DFT results

As1 Ga1 In1 Sb1 [R3m]
functional: DFT (LDA)
lattice parameter a: 4.268 Å
lattice constant c: 21.16 Å
mass density: 5.688 g cm⁻³
mean nearest-neighbour distance: 2.585 Å
shortest In–X distance (X in the first shell): 2.605 Å
distance from In to its farthest first-shell neighbor: 2.717 Å

Mg2 O3 Zn1 [Immm], +1.5% equibiaxial strain in (001)
functional: DFT (PBEsol)
lattice parameter a: 3.041 Å
cell length b: 4.292 Å
lattice constant c: 8.895 Å
mass density: 4.633 g cm⁻³
mean nearest-neighbour distance: 2.116 Å
shortest Zn–X distance (X in the first shell): 2.146 Å

ordered Ge₀.₅Si₀.₅C [P3m1], +2.4% equibiaxial strain in (112̄0)
functional: DFT (PBEsol)
lattice parameter a: 3.198 Å
lattice constant c: 5.303 Å
mass density: 4.479 g cm⁻³
mean nearest-neighbour distance: 1.935 Å
shortest Ge–X distance (X in the first shell): 1.963 Å
distance from Ge to its farthest first-shell neighbor: 2.038 Å

Pd3HgCd3Sn [Pm], +1% biaxial strain in the (100) plane
functional: DFT (PBE)
lattice parameter a: 5.731 Å
cell length b: 4.539 Å
lattice constant c: 6.133 Å
mass density: 10.46 g cm⁻³
mean nearest-neighbour distance: 2.806 Å
shortest Pd–X distance (X in the first shell): 2.793 Å